First-principles data

Within MACE-MPA-0 (machine-learned potential), Hf₃Zr₃GaBi₂ in P6̄2m, No. 189 (remark: without LO-TO splitting) is found to have a highest Γ-point phonon frequency of 210 cm-1.

Within PBEsol, wurtzite AlSb in P6₃mc, No. 186 is found to have a ρ_calc of 4.212 g/cm^3, an average distance from each atom to its closest neighbor of 2.668 Å, an a of 4.349 Å, a c-axis lattice parameter of 7.160 Å and a d_min(Al–any atom) of 2.668 Å. In the lab, AlSb (cubic, F-43m) shows a density of 4.26 g/cm³ (298 K).

CrRuPd₆ in P4/mmm, No. 123 was studied in PET-OMat-S (machine-learned potential), where its bulk modulus K equals 129 GPa.

Within HSE06, MnPtFe₆ in P6̄m2, No. 187 is found to have a computed energy band gap of 0.00 eV.

Within HSE06, HfNbCoSi₂ in C2/m, No. 12 ((010) in-plane biaxial strain of +1.5%) is found to have a computed energy band gap of 0.00 eV.

Within PBEsol, Zr₂Si₃C₅ in I4̄m2, No. 119 is found to have an average volume per atom of 12.5 Å³/atom.

Hg₂GeTe₄ in I4̄, No. 82 ((100) in-plane biaxial strain of -2%) was studied in GAM, where its average volume per atom equals 36.7 Å³/atom.

Within r2SCAN, CdZrN₂ in I4₁/amd, No. 141 is found to have an elastic stiffness c33 of 193.3 GPa, an elastic stiffness c44 of 104.5 GPa, a polycrystalline transverse sound velocity of 3.476 km/s and a Debye temperature (elastic) of 490.9 K.

AgAuS in P1 (P1 order with 62% unlike pairs) was studied in optB88-vdW, where its electron band mass equals 0.29 m₀.

TaNi₂Si₂ in I4/mmm, No. 139 was studied in LDA, where its density of electronic states g(E) within roughly 0.2 eV on either side of the Fermi level equals 0.475 states/eV per atom.

Within PBEsol, CeZnIn in P6₃/mmc, No. 194 (+2.25% biaxial strain in (112̄0), no Poisson relaxation) is found to have a computed energy band gap of 0.00 eV.

Sc₄SbS₂ in Cmcm, No. 63 ((001) in-plane biaxial strain of -4.5%) was studied in mBEEF, where its density of electronic states g(E) within roughly 0.4 eV on either side of the Fermi level equals 0.514 states/eV per atom.